First-principles data

Within PET-OMAD-S (machine-learned potential), ω-Nb (-1.5% uniaxial strain along [1-100]) is found to have a lowest zone-centre optic mode frequency (negative when imaginary) of -184.4 cm-1.
Within HSE06, AlSc3N4 in I4/mmm (+1% biaxial strain in the (001) plane, other dimensions held) is found to have a computed minimum vertical band gap of 1.427 eV, a strain energy of 3.168 meV atom⁻¹ and a mean biaxial stress (tension positive) of 4.902 GPa.